{"compound": "hexagonal NaNbSe2", "space_group": "P63/mmc", "system": "-1.2% biaxial strain in the (0001) plane", "method": "LDA", "electron effective mass [m_0]": 0.46}